| formula | space group | system | method | remark | site energy (1.0 Å from the fault's middle towards the anion face, in hexagonal stacking) [eV] | site energy (1.6 Å from the fault's middle towards the cation face, in cubic stacking) [eV] | site energy (3.6 Å from the fault's middle towards the anion face, in cubic stacking) [eV] | site energy (4.3 Å from the fault's middle towards the cation face, in cubic stacking) [eV] | site energy (6.9 Å from the fault's middle towards the cation face, in cubic stacking) [eV] |
|---|---|---|---|---|---|---|---|---|---|
| BP | F-43m | Ca substituting for B at the (111) coherent twin boundary, rotation twin, charge state -1, relative to the same bulk site on the lower-energy side of the polar boundary | r2SCAN (VASP) | not checked against measurements; uncertain by about 0.005 eV from the potential step across the fault | -0.028 | -0.475 | 0.216 | 0.018 | -0.018 |